{"compound": "In6P2As3Sb", "space_group": "P2/m", "method": "PET-MAD-S 1.6 (machine-learned potential)", "Voigt–Reuss–Hill shear modulus [GPa]": 31.63, "E_Hill [GPa]": 81.56, "isotropic Poisson ratio (VRH)": 0.289, "polycrystalline longitudinal elastic wave velocity vl [km s⁻¹]": 4.032, "polycrystalline transverse sound velocity [km s⁻¹]": 2.195, "elastic-constant Debye temperature TD [K]": 255.8}
{"compound": "KSO4", "space_group": "P-1", "method": "r2SCAN", "Voigt–Reuss–Hill shear modulus [GPa]": 12.09, "E_Hill [GPa]": 30.89, "isotropic Poisson ratio (VRH)": 0.278, "polycrystalline longitudinal elastic wave velocity vl [km s⁻¹]": 3.963, "polycrystalline transverse sound velocity [km s⁻¹]": 2.198, "elastic-constant Debye temperature TD [K]": 295.9}
{"compound": "CuIn2Se3Cl", "space_group": "Cm", "method": "SevenNet-l3i5 (machine-learned potential)", "Voigt–Reuss–Hill shear modulus [GPa]": 10.91, "E_Hill [GPa]": 28.23, "isotropic Poisson ratio (VRH)": 0.294, "polycrystalline longitudinal elastic wave velocity vl [km s⁻¹]": 2.836, "polycrystalline transverse sound velocity [km s⁻¹]": 1.531, "elastic-constant Debye temperature TD [K]": 165.9}
{"compound": "MgPt2In", "space_group": "I4/mmm", "method": "PET-OMat-S (machine-learned potential)", "Voigt–Reuss–Hill shear modulus [GPa]": 51.78, "E_Hill [GPa]": 137.7, "C11 [GPa]": 184.1, "C12 [GPa]": 90.04, "C13 [GPa]": 120.9, "C33 [GPa]": 189.7}
{"compound": "Ga2Al2NP3", "space_group": "R3m", "method": "SevenNet-0+D3(BJ) (machine-learned potential)", "Voigt–Reuss–Hill shear modulus [GPa]": 32.73, "E_Hill [GPa]": 87.85, "C11 [GPa]": 125.8, "C12 [GPa]": 68.67, "C13 [GPa]": 67.20, "C33 [GPa]": 190.4}
{"compound": "Fe5Al2", "space_group": "R-3m", "method": "MEAM (force field)", "Voigt–Reuss–Hill shear modulus [GPa]": 64.50, "E_Hill [GPa]": 168.3, "C11 [GPa]": 255.2, "C12 [GPa]": 90.10, "C13 [GPa]": 76.15, "C33 [GPa]": 298.9}
{"compound": "CoNiCu2", "space_group": "C2/m", "method": "PET-OMat-S (machine-learned potential)", "Voigt–Reuss–Hill shear modulus [GPa]": 58.36, "E_Hill [GPa]": 156.9, "maximum phonon frequency at Γ (simulation cell) [cm-1]": 273.9, "mixing energy relative to NiCu and CoCu in the Pmma structure [meV per atom]": 21.48, "isotropic Poisson ratio (VRH)": 0.344, "polycrystalline longitudinal elastic wave velocity vl [km s⁻¹]": 5.238}
{"compound": "Rb2Cu2HfTe4", "space_group": "C222", "method": "r2SCAN", "Voigt–Reuss–Hill shear modulus [GPa]": 14.68, "E_Hill [GPa]": 36.81, "isotropic Poisson ratio (VRH)": 0.254, "polycrystalline longitudinal elastic wave velocity vl [km s⁻¹]": 2.796, "polycrystalline transverse sound velocity [km s⁻¹]": 1.607, "elastic-constant Debye temperature TD [K]": 167.3}
{"compound": "BaEuH2Cl2", "space_group": "Imma", "method": "vdW-DF2", "Voigt–Reuss–Hill shear modulus [GPa]": 19.42, "E_Hill [GPa]": 49.50, "maximum phonon frequency at Γ (simulation cell) [cm-1]": 930.6, "largest single-site spin moment (m_max) [μ_B]": 6.658, "mixing energy relative to EuHCl and BaHCl in the P4/nmm structure [meV per atom]": 17.19, "isotropic Poisson ratio (VRH)": 0.275}
{"compound": "RbKNaSb", "space_group": "F-43m", "method": "PET-OMat-S (machine-learned potential)", "Voigt–Reuss–Hill shear modulus [GPa]": 5.19, "E_Hill [GPa]": 13.96, "C11 [GPa]": 23.06, "C12 [GPa]": 10.72, "C44 [GPa]": 4.63, "isotropic Poisson ratio (VRH)": 0.343}
{"compound": "Mg4HgPbSe4Te2", "space_group": "Cm", "method": "SevenNet-0 (machine-learned potential)", "Voigt–Reuss–Hill shear modulus [GPa]": 11.30, "E_Hill [GPa]": 30.76, "maximum phonon frequency at Γ (simulation cell) [cm-1]": 266.8, "mixing energy relative to Mg2PbSe2Te and Mg2HgSe2Te in the Cmc21 structure [meV per atom]": 7.547, "isotropic Poisson ratio (VRH)": 0.361, "polycrystalline longitudinal elastic wave velocity vl [km s⁻¹]": 3.320}
{"compound": "La3Pd3Ge", "space_group": "Imm2", "method": "SevenNet-l3i5 (machine-learned potential)", "Voigt–Reuss–Hill shear modulus [GPa]": 13.77, "E_Hill [GPa]": 38.61, "isotropic Poisson ratio (VRH)": 0.402, "polycrystalline longitudinal elastic wave velocity vl [km s⁻¹]": 3.322, "polycrystalline transverse sound velocity [km s⁻¹]": 1.343, "elastic-constant Debye temperature TD [K]": 154.6}
{"compound": "Co14AgRh", "space_group": "Cm", "method": "MACE-MPA-0 (machine-learned potential)", "Voigt–Reuss–Hill shear modulus [GPa]": 81.53, "E_Hill [GPa]": 213.4, "maximum phonon frequency at Γ (simulation cell) [cm-1]": 310.2, "mixing energy relative to Co7Rh and Co7Ag in the Imm2 structure [meV per atom]": 11.23, "isotropic Poisson ratio (VRH)": 0.309, "polycrystalline longitudinal elastic wave velocity vl [km s⁻¹]": 5.647}
{"compound": "CoPt2Cu4", "space_group": "Immm", "method": "EAM (force field)", "Voigt–Reuss–Hill shear modulus [GPa]": 50.30, "E_Hill [GPa]": 137.3, "isotropic Poisson ratio (VRH)": 0.365, "polycrystalline longitudinal elastic wave velocity vl [km s⁻¹]": 4.118, "polycrystalline transverse sound velocity [km s⁻¹]": 1.900, "elastic-constant Debye temperature TD [K]": 278.6}
{"compound": "Zr4IrRhCo2", "space_group": "Amm2", "method": "MACE-MPA-0 (machine-learned potential)", "Voigt–Reuss–Hill shear modulus [GPa]": 41.56, "E_Hill [GPa]": 113.3, "maximum phonon frequency at Γ (simulation cell) [cm-1]": 196.1, "mixing energy relative to Zr2IrCo and Zr2RhCo in the Cmcm structure [meV per atom]": -0.256, "isotropic Poisson ratio (VRH)": 0.363, "polycrystalline longitudinal elastic wave velocity vl [km s⁻¹]": 4.597}
{"compound": "Ba2Ga2Al2Se7S", "space_group": "Cm", "method": "PBEsol", "Voigt–Reuss–Hill shear modulus [GPa]": 16.88, "E_Hill [GPa]": 42.85, "maximum phonon frequency at Γ (simulation cell) [cm-1]": 425.4, "mixing energy relative to BaGaAlS4 and BaGaAlSe4 in the P4/nbm structure [meV per atom]": 2.189, "isotropic Poisson ratio (VRH)": 0.269, "polycrystalline longitudinal elastic wave velocity vl [km s⁻¹]": 3.438}
{"compound": "Fe3Co2Pt4", "space_group": "C2/m", "method": "EAM (force field)", "Voigt–Reuss–Hill shear modulus [GPa]": 50.06, "E_Hill [GPa]": 139.1, "isotropic Poisson ratio (VRH)": 0.389, "polycrystalline longitudinal elastic wave velocity vl [km s⁻¹]": 4.195, "polycrystalline transverse sound velocity [km s⁻¹]": 1.790, "elastic-constant Debye temperature TD [K]": 258.9}
{"compound": "Pt5Ag3", "space_group": "Cmmm", "method": "MACE-MPA-0 (machine-learned potential)", "Voigt–Reuss–Hill shear modulus [GPa]": 50.82, "E_Hill [GPa]": 137.8, "isotropic Poisson ratio (VRH)": 0.356}
{"compound": "ScInAl2N4", "space_group": "C2/m", "method": "PET-OMat-S (machine-learned potential)", "Voigt–Reuss–Hill shear modulus [GPa]": 132.1, "E_Hill [GPa]": 324.6, "isotropic Poisson ratio (VRH)": 0.228, "polycrystalline longitudinal elastic wave velocity vl [km s⁻¹]": 8.314, "polycrystalline transverse sound velocity [km s⁻¹]": 4.933, "elastic-constant Debye temperature TD [K]": 747.2}
{"compound": "Rb2NaP", "space_group": "P6_3/mmc", "method": "BLYP", "Voigt–Reuss–Hill shear modulus [GPa]": 6.85, "E_Hill [GPa]": 17.48, "C11 [GPa]": 27.62, "C12 [GPa]": 11.14, "C13 [GPa]": 10.15}
{"compound": "Li2CdSiTe4", "space_group": "I-42m", "method": "PBEsol", "Voigt–Reuss–Hill shear modulus [GPa]": 10.40, "E_Hill [GPa]": 27.94, "C11 [GPa]": 43.33, "C12 [GPa]": 29.41, "C13 [GPa]": 22.59, "C33 [GPa]": 35.14}
{"compound": "Cd2GeSiP4", "space_group": "I-4", "method": "MACE-MPA-0+D3(BJ) (machine-learned potential)", "Voigt–Reuss–Hill shear modulus [GPa]": 26.66, "E_Hill [GPa]": 72.06, "C11 [GPa]": 124.1, "C12 [GPa]": 76.91, "C13 [GPa]": 69.15, "C33 [GPa]": 80.67}
{"compound": "Nb2CrRu", "space_group": "P4/mmm", "method": "MACE-MPA-0 (machine-learned potential)", "Voigt–Reuss–Hill shear modulus [GPa]": 73.32, "E_Hill [GPa]": 200.2, "C11 [GPa]": 397.5, "C12 [GPa]": 165.7, "C13 [GPa]": 176.7, "C33 [GPa]": 393.9}
{"compound": "PbSiGe6", "space_group": "I-4", "method": "PET-OMat-S (machine-learned potential)", "Voigt–Reuss–Hill shear modulus [GPa]": 34.39, "E_Hill [GPa]": 84.66, "maximum phonon frequency at Γ (simulation cell) [cm-1]": 337.3, "isotropic Poisson ratio (VRH)": 0.231, "polycrystalline longitudinal elastic wave velocity vl [km s⁻¹]": 4.239, "polycrystalline transverse sound velocity [km s⁻¹]": 2.507}